{"compound": "rock salt PbSe", "space_group": "Fm-3m, no. 225", "system": "point defect Si_i", "method": "DFT-HSE06", "distance from the Si atom to its nearest neighbour, Se (charge +4) [Å]": 2.29, "distance from the Si atom to its nearest neighbour, Se (charge +2) [Å]": 2.30}